half-Heusler LiAlSi(110) covered by cubic ErSb(100)
functional: r2SCAN+rVV10
remark: this method failed a lab check: work of separation
work per unit area to separate the interface into two free surfaces: 0.86 J/m²